Calculated properties

Ag3AuSeS [I213], Ag vacancy (V_Ag), 12b (0.86, 0, 0.25)
functional: r2SCAN with HSE06 band edges
(0/−) acceptor level above the valence band: 0.03 eV
(0/−) acceptor level below the conduction band: 0.97 eV

BaCoO2 (10-10) surface [P3121], terminated by CoO over Ba
functional: r2SCAN+U
perpendicular relaxation of the outermost cobalt atoms away from the slab's central plane: -0.44 Å
perpendicular relaxation of the outermost oxygen atoms away from the slab's central plane: -0.01 Å

Sr4Ca3Mg (100) surface [P4/mmm], terminated by half a layer of Sr over Ca3Mg
functional: r²SCAN
average surface formation energy: 0.53 J/m2
average isotropic surface stress (positive = tensile): 0.2 N/m

rock-salt gadolinium monotelluride
functional: r2SCAN+rVV10
E_f: -1.6 eV/atom

TiPdGe [P-62m], (10-10) surface, ending in half a plane of Pd over Ge and, on the other side, ending in half a plane of Pd over TiPdGe
functional: r²SCAN
average surface formation energy: 1.87 J/m2
average isotropic surface stress (positive = tensile): 2.4 N/m

CdIn4As4Se [R3m], As vacancy, site 3a at 0 0 0.05
functional: r2SCAN+rVV10 with HSE06 band edges
remark: further charges may be stable
zero-phonon line energy E_ZPL for capture of a hole by the defect with charge +2: 0.28 eV
E_rel (h⁺ capture at q = +2): 0.64 eV
average phonon energy ⟨ħω⟩ for hole trapping at a defect of charge +2: 11 meV
lower-bound Huang-Rhys factor for capture of a hole by the defect with charge +2: 60.3
classical barrier for nonradiative hole capture in charge state +2: 0.05 eV

Ca4YS5 (001) surface [I4/mmm], terminated by CaS over CaS and YS
functional: r²SCAN
perpendicular relaxation of the outermost sulfur atoms away from the slab's central plane: 0.03 Å
perpendicular relaxation of the outermost calcium atoms away from the slab's central plane: -0.08 Å

ordered Mg0.25Zn0.75O [Pmn21], Zn antisite on the Mg site (Zn_Mg), Δμ at the growth limit of lowest defect ΔH_f
functional: r2SCAN with HSE06 band edges
defect formation energy ΔH_D,q (q = 0, E_F = E_V): -0.10 eV

Ag3NbSe2S2 [Cmm2], Nb vacancy (V_Nb), Δμ at the growth limit of lowest defect ΔH_f
functional: r2SCAN+rVV10 with HSE06 band edges
defect formation energy ΔH_D,q (q = +1, E_F = E_V): 2.21 eV
defect formation energy ΔH_D,q (q = 0, E_F = E_V): 2.47 eV
defect formation energy ΔH_D,q (q = -1, E_F = E_V): 3.46 eV
defect formation energy ΔH_D,q (q = -4, E_F = E_V): 9.24 eV
defect formation energy ΔH_D,q (q = -5, E_F = E_V): 12.09 eV

zeta-niobia, F dopant on an O site (F_O), at (0.11, 0.45, 0.97), Wyckoff 8f
functional: HSE
remark: further charges may be stable
zero-phonon line energy E_ZPL for capture of a hole by the defect with charge 0: 3.65 eV
E_rel (h⁺ capture at q = 0): 0.83 eV
average phonon energy ⟨ħω⟩ for hole trapping at a defect of charge 0: 90 meV
lower-bound Huang-Rhys factor for capture of a hole by the defect with charge 0: 9.2
classical barrier for nonradiative hole capture in charge state 0: 2.42 eV
PL peak position for radiative hole capture by the 0 charge state: 2.83 eV

LaMg3Bi3 [R-3], La antisite on the Mg site (La_Mg)
functional: r2SCAN+rVV10 with HSE06 band edges
(+/0) donor level above the valence band: 0.70 eV
(+/0) donor level below the conduction band: 0.34 eV

chalcopyrite AgAlS2 [I-42d], S vacancy, in the growth that favours it most
functional: r2SCAN with HSE06 band edges
formation energy for E_F in the middle of the band gap: 2.05 eV